Compound & Space group & System & Theory & Surface energy per unit area [J/m^2] \\
\hline
CuAl3P2Te2 & P-4m2 & (001) surface & r2SCAN meta-GGA & 0.41 \\
BaAu$_{3}$Cd$_{2}$(100) surface & Cmcm & - & r2SCAN meta-GGA & 0.65 \\